Calculated properties

When Cs2NaCeCl6 [Fm-3m] is calculated with r²SCAN+rVV10, the volume is 31.9 Å³ per atom.
When CsCuZrSe3 [Cmcm] is calculated with r²SCAN, the electronic permittivity is 8.49.